Relaxed structures from a DFT study of CH3CH2CH2 adsorbed on Al-terminated NiAl(100)

They can include metastable forms and reference structures, such as a clean host or a free molecule. Learned potentials proposed many of the starting structures, and made any amorphous part.

A slab (Al48C3H7Ni36), relaxed in rev-vdW-DF2 with the first 48 atoms held:
94
Lattice="10.3862 0 0 -3.9947 9.5872 0 0 0 27.5" pbc="T T F"
Al 1.997 0.4 6
Al 5.992 1.198 6
Al -0.399 1.997 6
Al 3.595 2.796 6
Al 7.59 3.595 6
Al 1.198 4.394 6
Al 5.193 5.193 6
Al -1.198 5.992 6
Al 2.796 6.791 6
Al 6.791 7.59 6
Al 0.399 8.389 6
Al 4.394 9.188 6
Ni 0 0 7.44
Ni 3.995 0.799 7.44
Ni 7.989 1.598 7.44
Ni 1.598 2.397 7.44
Ni 5.593 3.196 7.44
Ni -0.799 3.995 7.44
Ni 3.196 4.794 7.44
Ni 7.19 5.593 7.44
Ni 0.799 6.392 7.44
Ni 4.794 7.19 7.44
Ni -1.598 7.989 7.44
Ni 2.397 8.788 7.44
Al 1.997 0.4 8.881
Al 5.992 1.198 8.881
Al -0.399 1.997 8.881
Al 3.595 2.796 8.881
Al 7.59 3.595 8.881
Al 1.198 4.394 8.881
Al 5.193 5.193 8.881
Al -1.198 5.992 8.881
Al 2.796 6.791 8.881
Al 6.791 7.59 8.881
Al 0.399 8.389 8.881
Al 4.394 9.188 8.881
Ni 0 0 10.321
Ni 3.995 0.799 10.321
Ni 7.989 1.598 10.321
Ni 1.598 2.397 10.321
Ni 5.593 3.196 10.321
Ni -0.799 3.995 10.321
Ni 3.196 4.794 10.321
Ni 7.19 5.593 10.321
Ni 0.799 6.392 10.321
Ni 4.794 7.19 10.321
Ni -1.598 7.989 10.321
Ni 2.397 8.788 10.321
Al 1.996 0.402 11.788
Al 6.016 1.207 11.775
Al -0.398 1.999 11.793
Al 3.575 2.787 11.778
Al 7.593 3.596 11.784
Al 1.191 4.381 11.77
Al 5.193 5.19 11.762
Al -1.2 5.969 11.777
Al 2.796 6.786 11.755
Al 6.79 7.617 11.776
Al 0.395 8.389 11.757
Al 4.403 9.203 11.773
Ni 4.045 0.782 13.241
Ni 5.557 3.197 13.245
Ni 3.2 4.801 13.236
Ni 7.162 5.641 13.238
Ni 0.803 6.402 13.214
Ni 4.781 7.184 13.214
Ni -1.577 7.953 13.25
Ni 2.393 8.773 13.203
Ni -0.01 0.057 13.319
Ni 8.046 1.617 13.329
Ni 1.542 2.39 13.339
Ni -0.789 3.935 13.334
Al 2.051 0.366 14.598
Al 6.027 1.194 14.617
Al 3.579 2.777 14.605
Al 7.536 3.642 14.59
Al 1.221 4.446 14.575
Al 5.177 5.206 14.622
Al -1.2 5.965 14.614
Al 2.795 6.798 14.622
Al 6.777 7.625 14.618
Al 0.421 8.373 14.621
Al 4.361 9.146 14.598
Al -0.4 1.985 14.855
C -0.425 2.11 16.864
H 0.786 3.915 16.983
H 8.984 2.553 17.141
H -0.43 1.089 17.288
H 1.67 2.43 17.326
C 0.698 2.926 17.501
C 0.513 3.195 18.994
H -0.423 3.744 19.178
H 1.344 3.786 19.407
H 0.459 2.247 19.551

A slab (Al48C3H7Ni36), relaxed in rev-vdW-DF2 with the first 48 atoms held:
94
Lattice="10.3862 0 0 -3.9947 9.5872 0 0 0 27.5" pbc="T T F"
Al 1.997 0.4 6
Al 5.992 1.198 6
Al -0.399 1.997 6
Al 3.595 2.796 6
Al 7.59 3.595 6
Al 1.198 4.394 6
Al 5.193 5.193 6
Al -1.198 5.992 6
Al 2.796 6.791 6
Al 6.791 7.59 6
Al 0.399 8.389 6
Al 4.394 9.188 6
Ni 0 0 7.44
Ni 3.995 0.799 7.44
Ni 7.989 1.598 7.44
Ni 1.598 2.397 7.44
Ni 5.593 3.196 7.44
Ni -0.799 3.995 7.44
Ni 3.196 4.794 7.44
Ni 7.19 5.593 7.44
Ni 0.799 6.392 7.44
Ni 4.794 7.19 7.44
Ni -1.598 7.989 7.44
Ni 2.397 8.788 7.44
Al 1.997 0.4 8.881
Al 5.992 1.198 8.881
Al -0.399 1.997 8.881
Al 3.595 2.796 8.881
Al 7.59 3.595 8.881
Al 1.198 4.394 8.881
Al 5.193 5.193 8.881
Al -1.198 5.992 8.881
Al 2.796 6.791 8.881
Al 6.791 7.59 8.881
Al 0.399 8.389 8.881
Al 4.394 9.188 8.881
Ni 0 0 10.321
Ni 3.995 0.799 10.321
Ni 7.989 1.598 10.321
Ni 1.598 2.397 10.321
Ni 5.593 3.196 10.321
Ni -0.799 3.995 10.321
Ni 3.196 4.794 10.321
Ni 7.19 5.593 10.321
Ni 0.799 6.392 10.321
Ni 4.794 7.19 10.321
Ni -1.598 7.989 10.321
Ni 2.397 8.788 10.321
Al 3.601 2.79 11.746
Al 1.988 0.384 11.773
Al 6 1.191 11.769
Al -0.402 1.976 11.778
Al 7.591 3.619 11.779
Al 1.192 4.397 11.753
Al 5.203 5.209 11.774
Al -1.203 5.994 11.784
Al 2.816 6.802 11.776
Al 6.788 7.591 11.793
Al 0.381 8.38 11.781
Al 4.392 9.19 11.781
Ni 3.999 0.808 13.216
Ni 1.614 2.412 13.19
Ni 5.581 3.192 13.211
Ni 3.195 4.768 13.191
Ni 0.831 6.379 13.231
Ni 7.973 1.653 13.265
Ni -0.776 3.965 13.253
Ni 7.182 5.647 13.319
Ni 4.841 7.213 13.336
Ni -1.657 7.979 13.329
Ni 2.349 8.782 13.287
Ni 6.401 9.529 13.332
Al 2.023 0.456 14.593
Al 5.969 1.219 14.623
Al -0.37 1.979 14.613
Al 3.593 2.797 14.617
Al 7.576 3.633 14.627
Al 1.224 4.38 14.615
Al 5.159 5.153 14.6
Al -1.146 5.961 14.602
Al 2.815 6.761 14.602
Al 0.36 8.378 14.627
Al 4.345 9.235 14.568
Al 6.794 7.577 14.849
C 6.733 7.723 16.856
H 4.947 8.971 16.885
H -2.902 8.484 17.144
H 7.082 6.772 17.301
H 4.654 7.279 17.291
C 5.377 8.099 17.449
C 5.413 8.486 18.927
H 6.08 9.346 19.089
H 4.414 8.75 19.303
H 5.796 7.649 19.531

A slab (Al48C3H7Ni36), relaxed in rev-vdW-DF2 with the first 48 atoms held:
94
Lattice="10.3862 0 0 -3.9947 9.5872 0 0 0 27.5" pbc="T T F"
Al 1.997 0.4 6
Al 5.992 1.198 6
Al -0.399 1.997 6
Al 3.595 2.796 6
Al 7.59 3.595 6
Al 1.198 4.394 6
Al 5.193 5.193 6
Al -1.198 5.992 6
Al 2.796 6.791 6
Al 6.791 7.59 6
Al 0.399 8.389 6
Al 4.394 9.188 6
Ni 0 0 7.44
Ni 3.995 0.799 7.44
Ni 7.989 1.598 7.44
Ni 1.598 2.397 7.44
Ni 5.593 3.196 7.44
Ni -0.799 3.995 7.44
Ni 3.196 4.794 7.44
Ni 7.19 5.593 7.44
Ni 0.799 6.392 7.44
Ni 4.794 7.19 7.44
Ni -1.598 7.989 7.44
Ni 2.397 8.788 7.44
Al 1.997 0.4 8.881
Al 5.992 1.198 8.881
Al -0.399 1.997 8.881
Al 3.595 2.796 8.881
Al 7.59 3.595 8.881
Al 1.198 4.394 8.881
Al 5.193 5.193 8.881
Al -1.198 5.992 8.881
Al 2.796 6.791 8.881
Al 6.791 7.59 8.881
Al 0.399 8.389 8.881
Al 4.394 9.188 8.881
Ni 0 0 10.321
Ni 3.995 0.799 10.321
Ni 7.989 1.598 10.321
Ni 1.598 2.397 10.321
Ni 5.593 3.196 10.321
Ni -0.799 3.995 10.321
Ni 3.196 4.794 10.321
Ni 7.19 5.593 10.321
Ni 0.799 6.392 10.321
Ni 4.794 7.19 10.321
Ni -1.598 7.989 10.321
Ni 2.397 8.788 10.321
Al 1.206 4.391 11.746
Al 1.976 0.39 11.779
Al 5.989 1.2 11.781
Al -0.411 1.982 11.774
Al 3.605 2.791 11.769
Al 7.587 3.572 11.776
Al 5.194 5.213 11.781
Al -1.204 5.997 11.753
Al 2.807 6.805 11.773
Al 6.787 7.593 11.784
Al 0.418 8.399 11.778
Al 4.392 9.19 11.793
Ni 1.597 2.409 13.211
Ni -0.775 4.005 13.191
Ni 3.19 4.786 13.216
Ni 7.215 5.567 13.231
Ni 0.791 6.37 13.189
Ni 3.938 0.792 13.266
Ni 7.987 1.545 13.336
Ni 5.58 3.243 13.288
Ni 4.78 7.249 13.328
Ni -1.562 7.98 13.253
Ni 2.454 8.802 13.331
Ni 6.338 9.574 13.319
Al 1.957 0.398 14.627
Al 5.929 1.226 14.568
Al -0.375 2.044 14.6
Al 3.567 2.809 14.623
Al 7.625 3.589 14.602
Al 1.197 4.396 14.617
Al 5.188 5.234 14.627
Al -1.176 5.974 14.615
Al 2.754 6.745 14.592
Al 6.84 7.553 14.602
Al 0.428 8.368 14.613
Al 4.407 9.19 14.848
H 6.396 0.76 16.876
C 4.244 9.184 16.855
H 3.836 8.195 17.139
H 7.839 1.682 17.302
H 5.254 9.232 17.303
C 7.362 0.696 17.448
C 7.005 0.501 18.921
H 2.473 9.139 19.07
H 6.371 1.318 19.298
H 7.919 0.467 19.534

A slab (Al48C3H7Ni36), relaxed in rev-vdW-DF2 with the first 48 atoms held:
94
Lattice="10.3862 0 0 -3.9947 9.5872 0 0 0 27.5" pbc="T T F"
Al 1.997 0.4 6
Al 5.992 1.198 6
Al -0.399 1.997 6
Al 3.595 2.796 6
Al 7.59 3.595 6
Al 1.198 4.394 6
Al 5.193 5.193 6
Al -1.198 5.992 6
Al 2.796 6.791 6
Al 6.791 7.59 6
Al 0.399 8.389 6
Al 4.394 9.188 6
Ni 0 0 7.44
Ni 3.995 0.799 7.44
Ni 7.989 1.598 7.44
Ni 1.598 2.397 7.44
Ni 5.593 3.196 7.44
Ni -0.799 3.995 7.44
Ni 3.196 4.794 7.44
Ni 7.19 5.593 7.44
Ni 0.799 6.392 7.44
Ni 4.794 7.19 7.44
Ni -1.598 7.989 7.44
Ni 2.397 8.788 7.44
Al 1.997 0.4 8.881
Al 5.992 1.198 8.881
Al -0.399 1.997 8.881
Al 3.595 2.796 8.881
Al 7.59 3.595 8.881
Al 1.198 4.394 8.881
Al 5.193 5.193 8.881
Al -1.198 5.992 8.881
Al 2.796 6.791 8.881
Al 6.791 7.59 8.881
Al 0.399 8.389 8.881
Al 4.394 9.188 8.881
Ni 0 0 10.321
Ni 3.995 0.799 10.321
Ni 7.989 1.598 10.321
Ni 1.598 2.397 10.321
Ni 5.593 3.196 10.321
Ni -0.799 3.995 10.321
Ni 3.196 4.794 10.321
Ni 7.19 5.593 10.321
Ni 0.799 6.392 10.321
Ni 4.794 7.19 10.321
Ni -1.598 7.989 10.321
Ni 2.397 8.788 10.321
Al 1.976 0.39 11.778
Al 5.995 1.199 11.784
Al -0.407 1.984 11.77
Al 3.595 2.793 11.762
Al 7.589 3.572 11.777
Al 1.199 4.39 11.754
Al 5.192 5.22 11.776
Al -1.203 5.993 11.757
Al 2.805 6.806 11.773
Al 6.79 7.593 11.788
Al 0.422 8.398 11.776
Al 4.396 9.189 11.793
Ni 3.958 0.801 13.244
Ni 1.602 2.405 13.235
Ni 5.565 3.244 13.24
Ni -0.794 4.006 13.212
Ni 3.184 4.787 13.215
Ni 7.212 5.556 13.249
Ni 0.795 6.377 13.203
Ni -1.548 7.974 13.244
Ni 7.998 1.538 13.334
Ni 4.783 7.247 13.32
Ni 2.454 8.807 13.329
Ni 6.336 9.58 13.339
Al 1.981 0.383 14.606
Al 5.938 1.244 14.59
Al -0.377 2.05 14.576
Al 3.579 2.809 14.621
Al 7.59 3.569 14.614
Al 1.196 4.401 14.622
Al 5.18 5.228 14.618
Al -1.177 5.977 14.62
Al 2.763 6.749 14.597
Al 6.844 7.555 14.598
Al 0.434 8.385 14.617
Al 4.395 9.177 14.856
C 4.358 9.286 16.866
H 9.557 1.504 17.028
H 7.375 0.14 17.141
H 0.062 0.016 17.332
H 4.348 8.259 17.277
C 9.473 0.504 17.521
C 9.29 0.73 19.021
H 8.351 1.27 19.222
H -0.267 1.314 19.45
H 5.246 9.355 19.553

A slab (Al48C3H7Ni36), relaxed in rev-vdW-DF2 with the first 48 atoms held:
94
Lattice="10.3862 0 0 -3.9947 9.5872 0 0 0 27.5" pbc="T T F"
Al 1.997 0.4 6
Al 5.992 1.198 6
Al -0.399 1.997 6
Al 3.595 2.796 6
Al 7.59 3.595 6
Al 1.198 4.394 6
Al 5.193 5.193 6
Al -1.198 5.992 6
Al 2.796 6.791 6
Al 6.791 7.59 6
Al 0.399 8.389 6
Al 4.394 9.188 6
Ni 0 0 7.44
Ni 3.995 0.799 7.44
Ni 7.989 1.598 7.44
Ni 1.598 2.397 7.44
Ni 5.593 3.196 7.44
Ni -0.799 3.995 7.44
Ni 3.196 4.794 7.44
Ni 7.19 5.593 7.44
Ni 0.799 6.392 7.44
Ni 4.794 7.19 7.44
Ni -1.598 7.989 7.44
Ni 2.397 8.788 7.44
Al 1.997 0.4 8.881
Al 5.992 1.198 8.881
Al -0.399 1.997 8.881
Al 3.595 2.796 8.881
Al 7.59 3.595 8.881
Al 1.198 4.394 8.881
Al 5.193 5.193 8.881
Al -1.198 5.992 8.881
Al 2.796 6.791 8.881
Al 6.791 7.59 8.881
Al 0.399 8.389 8.881
Al 4.394 9.188 8.881
Ni 0 0 10.321
Ni 3.995 0.799 10.321
Ni 7.989 1.598 10.321
Ni 1.598 2.397 10.321
Ni 5.593 3.196 10.321
Ni -0.799 3.995 10.321
Ni 3.196 4.794 10.321
Ni 7.19 5.593 10.321
Ni 0.799 6.392 10.321
Ni 4.794 7.19 10.321
Ni -1.598 7.989 10.321
Ni 2.397 8.788 10.321
Al 1.997 0.403 11.783
Al 6.018 1.208 11.775
Al -0.399 1.999 11.793
Al 3.575 2.786 11.777
Al 7.593 3.595 11.787
Al 1.189 4.382 11.769
Al 5.195 5.189 11.757
Al -1.199 5.97 11.778
Al 2.792 6.789 11.755
Al 6.79 7.615 11.775
Al 0.397 8.387 11.762
Al 4.404 9.202 11.773
Ni 4.051 0.791 13.236
Ni 3.205 4.801 13.215
Ni 7.155 5.633 13.24
Ni 0.803 6.399 13.237
Ni 4.781 7.182 13.203
Ni -1.583 7.958 13.245
Ni 2.396 8.774 13.214
Ni -0.004 0.06 13.329
Ni 8.045 1.611 13.32
Ni 1.54 2.384 13.333
Ni 5.552 3.201 13.25
Ni -0.783 3.941 13.339
Al 2.062 0.369 14.589
Al 6.029 1.199 14.618
Al 3.572 2.783 14.614
Al 7.539 3.633 14.598
Al 1.238 4.435 14.574
Al 5.171 5.207 14.621
Al -1.211 5.97 14.605
Al 2.803 6.792 14.622
Al 6.773 7.62 14.617
Al 0.418 8.38 14.622
Al 4.369 9.142 14.598
Al -0.411 1.992 14.853
C -0.276 2.026 16.862
H 0.932 3.835 16.958
H 0.505 1.292 17.139
H 9.169 1.638 17.293
H -0.775 4.088 17.32
C 0.057 3.378 17.488
C 0.395 3.319 18.977
H 1.263 2.665 19.155
H 0.628 4.316 19.382
H -0.453 2.909 19.548
